* rutile GeO2 in P42/mnm, vacancy of Ge next to a vacancy of O, charge -1, spin 1/2, about Cs symmetry, nucleus: Ge with 6 O at 1.87 to 1.95 Å, 3.36 Å from the atom with the most spin: r2SCAN on HSE06 geometries e²qQ/h of ⁷³Ge 16.2 MHz, Voronoi atomic spin population ρ -0.001 electrons